Simulation summary

| Compound | Space group | Functional | Result |
|---|---|---|---|
| Cu$_{2}$HgIn$_{2}$Se$_{5}$ | #8 | r²SCAN | mean distance from Se to its 4 nearest neighbours 2.556 Å |
| Cd$_{6}$Se$_{3}$STe$_{2}$ | #5 | HSE | mean distance from Se to its 4 nearest neighbours 2.676 Å; mean distance from S to its 4 nearest neighbours 2.582 Å |
| Cu$_{2}$Ga$_{2}$SeS$_{3}$ | #5 | r²SCAN | mean distance from Se to its 4 nearest neighbours 2.416 Å; mean distance from S to its 4 nearest neighbours 2.297 Å |
| LiCuGa$_{2}$Se$_{2}$S$_{2}$ | #5 | HSE | mean distance from Se to its 4 nearest neighbours 2.444 Å; mean distance from S to its 4 nearest neighbours 2.340 Å |
| Li2InAlSe2S2 | C2 | HSE | mean distance from Se to its 4 nearest neighbours 2.512 Å; mean distance from S to its 4 nearest neighbours 2.402 Å |
| Cu$_{2}$In$_{2}$SSe$_{3}$ | #5 | r²SCAN | mean distance from Se to its 4 nearest neighbours 2.525 Å |
| Cu2ZnSnSe2S2 | Pmn21 | r²SCAN | mean distance from Se to its 4 nearest neighbours 2.468 Å |
| MgCdSe$_{2}$ | #7 | r²SCAN | mean distance from Se to its 4 nearest neighbours 2.632 Å |